First-principles data

crystal, system, method, remark, result
adsorbate-free Pt(111), "one impact of a neutral 6.8 eV Xe atom, θi = 45° from the normal, impact parameters b1 = 1.61 Å and b2 = 0.84 Å (both top-layer Pt), Ts = 0 K", r²SCAN molecular dynamics, "one trajectory, not a mean", kinetic energy of the retained atoms at the end of the 440 fs run 0.72 eV; ΔPE at the last time step (440 fs) 0.99 eV; energy extracted by the damping forces emulating the rest of the solid over the whole 440 fs run 0.45 eV
adsorbate-free W(100), "one impact of a neutral 8 eV He atom, incident along the normal, on a line that passes 1.18 Å from W at the top and 1.79 Å from W at the top, slab at 0 K", r²SCAN molecular dynamics, "one trajectory, not a mean", kinetic energy of the retained atoms at the end of the 115 fs run 0.18 eV; ΔPE at the last time step (115 fs) 0.37 eV; energy extracted by the damping forces emulating the rest of the solid over the whole 115 fs run 0.03 eV
graphite (0001), "one impact of a neutral 48 eV Ar atom, incident along the normal, aimed at a point 0.1 Å from the highest C atom, on a line that passes 0.10 Å from C at the top and 1.36 Å from C at the top, slab at 0 K", r²SCAN molecular dynamics, "the whole top sheet rose, which only so small a cell allows; one trajectory, not a mean", kinetic energy of the retained atoms at the end of the 380 fs run 11.59 eV; ΔPE at the last time step (380 fs) 14.10 eV; energy extracted by the damping forces emulating the rest of the solid over the whole 380 fs run 16.87 eV
amorphous SiO2 with 4.1 Si-CH3 per nm², "one impact of a neutral 25 eV Ar atom, incident along the normal, aimed at a point 0.1 Å from the highest Si atom, on a line that passes 1.28 Å from H 1.7 Å above the top and 1.40 Å from C 0.8 Å above the top, slab at 0 K", r²SCAN molecular dynamics, "the total energy wasn't well conserved; one trajectory, not a mean; a learned potential made the glass", kinetic energy of the retained atoms at the end of the 241 fs run 9.30 eV; ΔPE at the last time step (241 fs) 9.19 eV; energy extracted by the damping forces emulating the rest of the solid over the whole 241 fs run 3.68 eV
"fluorinated monoclinic HfO2(-111), with 18.3 F per nm²", "one impact of a neutral 25 eV Ar atom, incident along the normal, aimed at a point 0.1 Å from the highest Hf atom, on a line that passes 0.54 Å from F 1.8 Å above the top and 0.10 Å from Hf at the top, slab at 0 K", r²SCAN molecular dynamics, "one trajectory, not a mean", kinetic energy of the retained atoms at the end of the 231 fs run 8.21 eV; ΔPE at the last time step (231 fs) 8.63 eV; energy extracted by the damping forces emulating the rest of the solid over the whole 231 fs run 4.92 eV
rearranged form of amorphous Si3N4 with NH2 and NH, "one impact of a neutral 25 eV Ar atom, incident along the normal, aimed at a point 0.1 Å from the middle of the widest gap between the top atoms, on a line that passes 1.87 Å from H 2.1 Å below the top and 0.54 Å from N 3.1 Å below the top, slab at 0 K", r²SCAN molecular dynamics, "the total energy wasn't well conserved; one trajectory, not a mean; a learned potential made the glass", kinetic energy of the retained atoms at the end of the 379 fs run 4.49 eV; ΔPE at the last time step (379 fs) 5.73 eV; energy extracted by the damping forces emulating the rest of the solid over the whole 379 fs run 12.81 eV
adsorbate-free Mo(110), "one impact of a neutral 5 eV F atom, perpendicular incidence, nominal impact point 0.1 Å from the topmost Mo, incidence axis 0.10 Å from Mo in the top layer and 1.47 Å from Mo 2.1 Å below that layer, Ts = 0 K", r²SCAN molecular dynamics, "the total energy wasn't well conserved; one trajectory, not a mean", kinetic energy of the retained atoms at the end of the 111 fs run 0.99 eV; ΔPE at the last time step (111 fs) 2.17 eV; energy extracted by the damping forces emulating the rest of the solid over the whole 111 fs run 0.02 eV
bare Cu(111), "one impact of a neutral 15 eV Ar atom, incident along the normal, aimed at a point 0.1 Å from the middle of the widest gap between the top atoms, on a line that passes 1.36 Å from Cu at the top and 1.47 Å from Cu at the top, slab at 0 K", r²SCAN molecular dynamics, "one trajectory, not a mean", kinetic energy of the retained atoms at the end of the 217 fs run 6.23 eV; ΔPE at the last time step (217 fs) 3.00 eV; energy extracted by the damping forces emulating the rest of the solid over the whole 217 fs run 3.51 eV
Si(100)-(2×1):Br with one Br per dimer Si atom, "one impact of a neutral 15 eV Ar atom, incident along the normal, on a line that passes 0.93 Å from Br 2.1 Å above the top and 0.70 Å from Si at the top, slab at 0 K", r²SCAN molecular dynamics, "one trajectory, not a mean", kinetic energy of the retained atoms at the end of the 519 fs run 2.47 eV; ΔPE at the last time step (519 fs) 6.23 eV; energy extracted by the damping forces emulating the rest of the solid over the whole 519 fs run 2.66 eV
single-layer MoS₂, "one impact of a neutral 25 eV H atom, incident along the normal, aimed at a point 0.1 Å from the highest Mo atom, on a line that passes 1.77 Å from S at the top and 1.80 Å from S at the top, slab at 0 K", r²SCAN molecular dynamics, "one trajectory, not a mean", kinetic energy of the retained atoms at the end of the 75 fs run 0.33 eV; ΔPE at the last time step (75 fs) 0.73 eV; energy extracted by the damping forces emulating the rest of the solid over the whole 75 fs run 0.00 eV